DFT results

## MnBiO4 in I4_1/amd, no. 141
HISS results
maximum atom-resolved spin moment: 1.782 Bohr magnetons

## KHBr2 in I4/mcm, no. 140, bromine-site selenium, 1 in 16
HSE06 results
remark: doubtful: two programs disagree under PBEsol
maximum atom-resolved spin moment: 0.142 Bohr magnetons

## CdI2-type cobalt bromide, atomically thin sheet, 1 layer
HSE06 results
maximum atom-resolved spin moment: 2.651 Bohr magnetons

## MnGe4Se5(100) slab in I4, no. 79, 8.7 Å film
PBEsol results
maximum atom-resolved spin moment: 4.099 Bohr magnetons